First-principles data

G0W0@ωB97X-D3(BJ)//ωB97X-D3(BJ) run on gaseous AlMe(OH), name: hydroxo(methyl)aluminium (remark: not checked against measurements) finished: binding energy of occupied level 1 counted down from the HOMO, degenerate levels counted once = 7.7 eV, binding energy of occupied level 2 counted down from the HOMO, degenerate levels counted once = 11.1 eV, binding energy of occupied level 3 counted down from the HOMO, degenerate levels counted once = 11.8 eV, binding energy of occupied level 4 counted down from the HOMO, degenerate levels counted once = 12.0 eV, binding energy of occupied level 5 counted down from the HOMO, degenerate levels counted once = 12.6 eV, binding energy of occupied level 6 counted down from the HOMO, degenerate levels counted once = 13.1 eV
G0W0@ωB97X-D3(BJ)//ωB97X-D3(BJ) run on gaseous SiMe3(NHtBu), name: (tert-butylamino)trimethylsilane finished: binding energy of occupied level 1 counted down from the HOMO, degenerate levels counted once = 8.6 eV, binding energy of occupied level 2 counted down from the HOMO, degenerate levels counted once = 10.8 eV, binding energy of occupied level 3 counted down from the HOMO, degenerate levels counted once = 11.4 eV, binding energy of occupied level 4 counted down from the HOMO, degenerate levels counted once = 12.2 eV, binding energy of occupied level 5 counted down from the HOMO, degenerate levels counted once = 13.2 eV, binding energy of occupied level 6 counted down from the HOMO, degenerate levels counted once = 13.5 eV
G0W0@ωB97X-D3(BJ)//ωB97X-D3(BJ) run on gaseous ZrF3(OH), name: trifluoro(hydroxo)zirconium (remark: not checked against measurements) finished: binding energy of occupied level 1 counted down from the HOMO, degenerate levels counted once = 13.1 eV, binding energy of occupied level 2 counted down from the HOMO, degenerate levels counted once = 14.8 eV, binding energy of occupied level 3 counted down from the HOMO, degenerate levels counted once = 15.6 eV, binding energy of occupied level 4 counted down from the HOMO, degenerate levels counted once = 16.0 eV, binding energy of occupied level 5 counted down from the HOMO, degenerate levels counted once = 18.0 eV, binding energy of occupied level 6 counted down from the HOMO, degenerate levels counted once = 31.1 eV
G0W0@ωB97X-D3(BJ)//ωB97X-D3(BJ) run on gaseous C2F3Cl, name: chlorotrifluoroethylene finished: binding energy of occupied level 1 counted down from the HOMO, degenerate levels counted once = 10.2 eV, binding energy of occupied level 2 counted down from the HOMO, degenerate levels counted once = 13.0 eV, binding energy of occupied level 3 counted down from the HOMO, degenerate levels counted once = 13.7 eV, binding energy of occupied level 4 counted down from the HOMO, degenerate levels counted once = 15.2 eV, binding energy of occupied level 5 counted down from the HOMO, degenerate levels counted once = 16.3 eV, binding energy of occupied level 6 counted down from the HOMO, degenerate levels counted once = 16.9 eV
G0W0@ωB97X-D3(BJ)//ωB97X-D3(BJ) run on gaseous AuMe, name: methylgold (remark: not checked against measurements) finished: binding energy of occupied level 1 counted down from the HOMO, degenerate levels counted once = 9.2 eV, binding energy of occupied level 2 counted down from the HOMO, degenerate levels counted once = 10.8 eV, binding energy of occupied level 3 counted down from the HOMO, degenerate levels counted once = 12.6 eV, binding energy of occupied level 4 counted down from the HOMO, degenerate levels counted once = 14.4 eV, binding energy of occupied level 5 counted down from the HOMO, degenerate levels counted once = 22.1 eV
G0W0@ωB97X-D3(BJ)//ωB97X-D3(BJ) run on gaseous CuH(hfac), name: (hexafluoroacetylacetonato)hydridocopper (remark: not checked against measurements) finished: binding energy of occupied level 1 counted down from the HOMO, degenerate levels counted once = 10.2 eV, binding energy of occupied level 2 counted down from the HOMO, degenerate levels counted once = 10.6 eV, binding energy of occupied level 3 counted down from the HOMO, degenerate levels counted once = 11.1 eV, binding energy of occupied level 4 counted down from the HOMO, degenerate levels counted once = 11.6 eV, binding energy of occupied level 5 counted down from the HOMO, degenerate levels counted once = 12.1 eV, binding energy of occupied level 6 counted down from the HOMO, degenerate levels counted once = 12.5 eV
G0W0@ωB97X-D3(BJ)//ωB97X-D3(BJ) run on gaseous WF3(OH), name: trifluoro(hydroxo)tungsten (remark: not checked against measurements) finished: binding energy of occupied level 1 counted down from the HOMO, degenerate levels counted once = 8.8 eV, binding energy of occupied level 2 counted down from the HOMO, degenerate levels counted once = 13.8 eV, binding energy of occupied level 3 counted down from the HOMO, degenerate levels counted once = 14.3 eV, binding energy of occupied level 4 counted down from the HOMO, degenerate levels counted once = 14.9 eV, binding energy of occupied level 5 counted down from the HOMO, degenerate levels counted once = 15.4 eV, binding energy of occupied level 6 counted down from the HOMO, degenerate levels counted once = 15.7 eV
G0W0@ωB97X-D3(BJ)//ωB97X-D3(BJ) run on gaseous SiMe3(iPr), name: isopropyltrimethylsilane finished: binding energy of occupied level 1 counted down from the HOMO, degenerate levels counted once = 9.9 eV, binding energy of occupied level 2 counted down from the HOMO, degenerate levels counted once = 10.8 eV, binding energy of occupied level 3 counted down from the HOMO, degenerate levels counted once = 12.1 eV, binding energy of occupied level 4 counted down from the HOMO, degenerate levels counted once = 12.1 eV, binding energy of occupied level 5 counted down from the HOMO, degenerate levels counted once = 13.5 eV, binding energy of occupied level 6 counted down from the HOMO, degenerate levels counted once = 13.9 eV
G0W0@ωB97X-D3(BJ)//ωB97X-D3(BJ) run on gaseous PbOCl2, name: dichlorooxolead finished: binding energy of occupied level 1 counted down from the HOMO, degenerate levels counted once = 10.9 eV
G0W0@ωB97X-D3(BJ)//ωB97X-D3(BJ) run on gaseous BH(CO), name: carbonylhydridoboron (remark: not checked against measurements) finished: binding energy of occupied level 1 counted down from the HOMO, degenerate levels counted once = 9.5 eV, binding energy of occupied level 2 counted down from the HOMO, degenerate levels counted once = 14.9 eV, binding energy of occupied level 3 counted down from the HOMO, degenerate levels counted once = 15.6 eV, binding energy of occupied level 4 counted down from the HOMO, degenerate levels counted once = 16.0 eV, binding energy of occupied level 5 counted down from the HOMO, degenerate levels counted once = 16.1 eV, binding energy of occupied level 6 counted down from the HOMO, degenerate levels counted once = 17.1 eV